Ba3SnO4, ultrathin sheet, +1% uniaxial strain along a shortest lattice vector by HSE06@PBE -> calculated bandgap energy 1.26 eV
Co2Cu (P4/mmm) by DFT-PBEsol -> volume 13.0 Å^3/atom